formula  symmetry  case  method  remark  result
TaYSr2O6  P21/c  for T = 600 K  r2SCAN  -  cubic force at classical thermal amplitudes (% of harmonic) 21; percent of heat-carrying phonon scattering due to four-phonon processes 18; Wigner coherence term as a percentage of total κ_L 36
Cd2MgS3  Cmc21  valence-band holes  HSE06 with spin–orbit coupling  -  thermoelectric power (TEP) at room temperature with doping of 1e+18 per cubic centimetre 595 μV K⁻¹; thermoelectric power (TEP) at room temperature with doping of 1e+19 per cubic centimetre 398 μV K⁻¹; thermoelectric power (TEP) at room temperature with doping of 1e+20 per cubic centimetre 214 μV K⁻¹; thermoelectric power (TEP) at room temperature with doping of 1e+21 per cubic centimetre 83 μV K⁻¹
21H-SiC  P3m1  -  r2SCAN  signs depend on the cell's orientation  bare electronic contribution to r33 -0.96 pm/V; bare electronic contribution to r13 0.53 pm/V; bare electronic contribution to r51 0.52 pm/V; bare electronic contribution to r22 -0.11 pm/V
IrCrYO6  P-31c  for T = 600 K  r²SCAN+U  -  intragrain lattice thermal conductivity along a for a grain size of 100 nm 3.2 W/(m K); grain-interior phonon thermal conductivity parallel to b at 100 nm grain size 3.2 W/(m K); lattice thermal conductivity along the c axis within a single 100 nm grain 2.6 W/(m K)